KBiZr2O6 in Pmm2; DFT (PBE) (remark: doubtful); electron effective mass: 1.33 m_e